Simulation summary

Crystal  Space group  Case  Method  Remark  Result
adsorbate-free rutile-type GeO2(110)  -  ordered monolayer of the phosphonic acid C8H19O3P (R-PO(OH)2 → RPO3H* + H*, R = octyl, H* on a surface anion), packing density 2.8 molecules/nm², 1 per supercell  rev-vdW-DF2  this kind of calculation missed its lab check; sensitive to the slab's thickness  monolayer thickness (from the uncoated surface's top atom to the molecules', not counting H) 6.9 Å
hydroxylated β-Ga2O3(010), with 5.8 terminal OH and 5.8 bridging OH per nm²  -  etch step *Ga + *OH + HBr(g) → *Ga-Br + H2O(g) (HBr turning OH into H2O), 1.37 nm² cell  RPBE//r²SCAN+rVV10  not checked against measurements; a barrierless path may exist; a higher saddle may lie on the way; the saddle covers only a later part of the step  activation barrier (from the start of the path) 0.28 eV; transition-state energy (relative to the separated reactants) -0.31 eV
reaction AlH3(N(CH3)3)* → AlH2(N(CH3)3)* + H* on Al-terminated Al3Ti(110) precovered with 10.0 Cl per nm²  -  surface cell area 1.4 nm²  rev-vdW-DF2  this method missed its lab check on clean surfaces' barriers; the surface itself rearranges; an adsorbed state may be short-lived; it may split as it lands; the layer has a lower arrangement that the search missed; the layer rearranges into a higher form than its reference, and a lower one may exist; may include a further rebuilding of the surface; no saddle, and the path may rise further  energy of the proposed path's top above the adsorbed reactant 0.69 eV
unsupported 6-cation-layer (111) slab cleaved from ferroelectric o-Hf0.5Zr0.5O2 (Pca21)  -  polar axis c, Hf and Zr in alternate planes, with 1 × (OH⁻ added on the positive face and H⁺ added on the negative face), doped with 2 Gd for Hf and 1 O vacancy per 45 Å² cell, dopants in the outermost cation layer at the polarization's negative face  r²SCAN on r²SCAN+rVV10 geometries  not checked against measurements; includes a lasting rearrangement of the host  solution energy (taking up bixbyite Gd2O3 and giving off monoclinic HfO2) -0.511 eV per Gd
B interstitial at the coincidence-lattice interface between NiAl(110) and Ru(0001)  -  solute coverage 1 atom per 0.93 nm², 8:15 coincidence cell, 30° rotation, Ru strained -0.2% and -2.2%  r²SCAN  this method missed its lab check; an idealized interface, with no sites tried inside the Ru; the conductor would break within itself first  Rice-Wang change in the work of separation per solute atom (negative if embrittling) (solute on the Ru fracture surface) 0.14 eV; change in the work of separation per area (solute on the Ru fracture surface) 0.02 J/m²
cubic-derived (Fm-3m) HfO2 (100) film with 6 layers of metal ions and vacuum on both sides  -  H2O adsorbed on both faces, 2 per 25 Å² on each  PBEsol on r²SCAN+rVV10 geometries  not checked against measurements  energy of the crystal that it was cut from relative to the bulk monoclinic (P21/c) phase 203.4 meV per cation
amorphous In-Zn oxide (In:Zn = 1:5)  -  O atom (bonded to 3 Zn; 2.91 Å from the defect) at interstitial H (charge -1; as H on metal; nearest metals Zn at 1.7 Å, Zn at 1.7 Å, Zn at 2.1 Å, Zn at 2.6 Å and In at 3.1 Å)  r²SCAN  such values missed their lab check; a learned potential made the glass; usually not the lowest form at this charge  quadrupole coupling C_Q of ¹⁷O 4.58 MHz; field-gradient asymmetry η 0.43
Ge(001)-(2×1) with all other surface sites capped by H  -  reaction GeH3Cl(g) → GeH3* + Cl* (dissociative adsorption) at the two atoms of one dimer (bare Ge and bare Ge), 2.56 nm² surface cell  r²SCAN+rVV10  not checked against measurements  adsorption energy before reaction (negative if bound) -0.64 eV; reaction energy (from the separated reactants to the product) -2.03 eV
amorphous InGaO_x (In/Ga = 2/1)  -  O atom (bonded to 3 In; 2.56 Å from the defect) at an O vacancy with one H 4.3 Å away (charge -1; as H on metal; the missing O was bonded to 2 In and 1 Ga; the metals nearest to the vacant site are In at 1.8 Å, In at 2.0 Å, In at 2.2 Å, In at 2.3 Å and In at 3.8 Å)  HSE06 on r²SCAN geometries  such values missed their lab check; a learned potential made the glass; it may ionize in a larger cell; metals trap two of the electrons, and in HSE06 such forms are almost never as stable as charge +1  quadrupole coupling C_Q of ¹⁷O -3.14 MHz
4H-SiC(0001) with a monolayer of H (one on each outermost Si atom)  -  etch step (*C)2Si(OH)2 + H2O(g) + H2O(g) → (*C)Si(OH)3 + *CH + H2O(g) (H2O breaking the Si-C back bond, with a second H2O as the proton's relay; once the site has reacted with 1 H2O), 0.98 nm² surface cell  rev-vdW-DF2//r²SCAN+rVV10  r2SCAN+rVV10 missed its lab check on barriers; a higher saddle may lie on the way; on the hexagonally stacked one of this polytype's two terraces  activation barrier (from the adsorbed state) 2.87 eV; transition-state energy (relative to the separated reactants) 1.90 eV; reverse barrier (from the adsorbed products) 2.78 eV
amorphous Ga-Zn oxide (Ga:Zn = 1:5)  -  O atom (bonded to 4 Zn; 3.41 Å from the defect) at interstitial H (charge +1; as a hydroxyl; nearest metals Zn at 2.4 Å, Zn at 2.4 Å, Zn at 2.5 Å, Zn at 2.6 Å and Zn at 2.8 Å)  LAK on r²SCAN geometries  such values missed their lab check; a learned potential made the glass; includes a lasting rearrangement of the glass; the sign means little, as η is near 1  quadrupole coupling C_Q of ¹⁷O -2.04 MHz
amorphous In-Ga-Zn-O (In:Ga:Zn = 5:1:3)  -  In atom (bonded to 5 O; 3.41 Å from the defect) at an O vacancy holding two H (charge 0; as two H on metals; the missing O was bonded to 2 In, 1 Ga and 1 Zn; nearest metals Zn at 2.1 Å, Ga at 2.1 Å, In at 2.2 Å, In at 2.3 Å and In at 3.4 Å)  r²SCAN  such values missed their lab check, which had only other elements; a learned potential made the glass  quadrupole coupling C_Q of ¹¹⁵In 175 MHz; field-gradient asymmetry η 0.81
gaseous Ru(vtms)(CO)3  -  name: tricarbonyl(vinyltrimethylsilane)ruthenium  ωB97M-V//ωB97X-D3(BJ)  not checked against measurements  vertical ionization energy 7.67 eV; adiabatic ionization energy 6.80 eV; vertical electron affinity 0.23 eV; adiabatic electron affinity (the anion is rearranged) 1.58 eV; anion vertical detachment energy (the anion is rearranged) 2.28 eV
RhSi  Pnma  interstitial P (P_i), alternative low-energy site, P kicks out a host Si atom and occupies its site, coordinated by 6 Rh and 2 Si, 0.07 Å from the nearest ideal Si position, with host Si displaced off-lattice  r²SCAN  rough, from a coarse k-mesh  relaxation volume 14.6 Å³
zinc blende AlN with Sr on 4.17% of the cation sites and Si on 4.17% of the cation sites  -  stress-free, one quasi-random Al44Sr2Si2N48 cell  r²SCAN  the same calculation in HSE06 missed its lab check  calculated band gap (counting any defect levels) 2.36 eV
hydroxylated monoclinic ZrO2(-111), with 4.5 bridging OH per nm²  -  surface Zr atom (bonded to 6 O; 1.4 Å below the adsorbate-free surface's top heavy atom) beside intact adsorbed acetone, coverage 0.75 per nm²  r²SCAN on r²SCAN+rVV10 geometries  a bond of the surface opens  Bader charge of Zr (ground state) 2.65 e; Bader charge of Zr (with the core hole, counting its charge) 2.68 e
Ru(0001), with a quarter layer of O in hcp hollows (2×2)  -  gain peak (mostly the umbrella of CH3 bonded to three Ru) in the infrared difference spectrum (after less before, reacting groups only, field normal to the surface, 20 cm-1 line width) of the step AlMe3 → AlMe2* + Me*, cell area 1.0 nm²  r²SCAN+rVV10  not checked against measurements; the product may have lower forms  infrared intensity gained (per cell, as that of one line of the same height) 6.7 km/mol
amorphous In-Ga-Zn-O (In:Ga:Zn = 3:2:1)  -  O atom (bonded to 2 In and 1 Zn; to 1 In, 1 Ga and 1 Zn without the defect; 2.72 Å from the defect) at an O vacancy holding two H (charge 0; as two H on metals; the missing O was bonded to 2 In and 2 Ga; nearest metals Ga at 1.6 Å, Ga at 1.9 Å, In at 2.9 Å, In at 3.4 Å and In at 3.5 Å)  HSE06 on r²SCAN geometries  such values missed their lab check; a learned potential made the glass; includes a lasting rearrangement of the glass  quadrupole coupling C_Q of ¹⁷O -5.01 MHz
the reaction NH3* → NH2* + H* on Rh(211) precovered with 1.7 (EtCp) per nm²  -  1.78 nm² cell  harmonic transition-state theory on rev-vdW-DF2  this method missed its lab check on clean surfaces' barriers; any barrier to entering the layer is left out  log10 of the reaction probability per collision from the gas (300 °C, if the layer doesn't block it) -1.8
Zr silicate Zr-O scission by OH⁻ (ZrF3-OSi(OH)3 cluster, aqueous phase)  -  3 more waters included explicitly, 1 mol dm⁻³ etchant, proceeds by hydrolysis  r²SCAN-D4/SMD//B3LYP-D4  this method missed its lab check; the metal has fewer neighbors than in many solids, so may react far more easily than its film; the metal may hold too few waters; ωB97M-V's barriers on metals are below measured ones; forms with a further bridge, which can be much lower, were left out  Gibbs energy barrier at 25 °C (largest rise from the reactants or any minimum reached first) 41.5 kJ/mol; log10 of the Eyring rate per bond in s⁻¹ (25 °C, 1 mol/L of etchant) 5.5
Bi diffusion along the coincidence interface of Rh(111) with O-terminated α-quartz SiO2(0001)  -  13:4 supercell match, relative rotation 13.9°, with the strain (-1.5% and -1.5%) applied to SiO2  RPBE  the same calculation in r2SCAN missed its lab check; an idealized interface  activation energy including any defect formation (along [-101]) 2.28 eV; activation energy including any defect formation (along [1-21]) 2.28 eV
amorphous In-Ga-Zn-O (In:Ga:Zn = 2:3:1)  -  hydroxyl's O at interstitial H (charge +1)  r²SCAN with a full core hole  such values missed their lab check; a learned potential made the glass; some sites aren't minima in HSE06; some sites include a lasting rearrangement of the glass  onset of the O K-edge absorption (where the cross-section reaches 0.25 Mb, with 1 eV broadening, calibrated to ZnO's measured peak, mean over 34 sites) 533.67 eV; onset of the O K-edge absorption (where the cross-section reaches 0.25 Mb, with 1 eV broadening, calibrated to ZnO's measured peak, lowest of 34 sites) 533.01 eV; onset of the O K-edge absorption (where the cross-section reaches 0.25 Mb, with 1 eV broadening, calibrated to ZnO's measured peak, highest of 34 sites) 534.59 eV; scatter (1σ) of the onset of the O K-edge absorption (over 34 sites) 0.39 eV; onset of the O K-edge absorption (where the cross-section reaches 0.25 Mb, with 1 eV broadening, calibrated to ZnO's measured peak, mean over the 4 sites where it's bonded to 2 Ga) 534.00 eV; onset of the O K-edge absorption (where the cross-section reaches 0.25 Mb, with 1 eV broadening, calibrated to ZnO's measured peak, mean over the 3 sites where it's bonded to 2 In and 1 Zn) 533.17 eV
GaN in the flat-layer P6_3/mmc-type hexagonal structure (planarity imposed), with Sr on 25% and Ti on 25% of cation sites  -  stress-free, Ga24Sr12Ti12N48 SQS supercell, one configuration  HSE06 on r²SCAN+rVV10 geometries  this method missed its lab check  calculated band gap (counting any defect levels) 1.92 eV
gas-phase reaction Ga(SiH3)Cl2 → Ga(SiH3)Cl + Cl  -  -  a collision-limit estimate on ωB97M-V//PBE0-D3(BJ)  not checked against measurements  log10 of an upper bound on the high-pressure rate constant in s⁻¹ (200 °C) -28.6; log10 of an upper bound on the high-pressure rate constant in s⁻¹ (300 °C) -20.6; log10 of an upper bound on the high-pressure rate constant in s⁻¹ (400 °C) -15.0